{"compound": "La3YZr4O14", "space_group": "R-3m, rhombohedral", "method": "SevenNet-0+D3(BJ) (machine-learned potential)", "remark": "doubtful: the cell and its end members may not have kept one structure", "La2Zr2O7–Y2Zr2O7 mixing energy (Fd-3m endmembers as reference) [meV atom⁻¹]": 2.914}